Crystal; Space group; Theory; Density of states within about 0.4 eV of the Fermi level [states/eV per atom]
UMoC2; Pnma; HISS; 0.438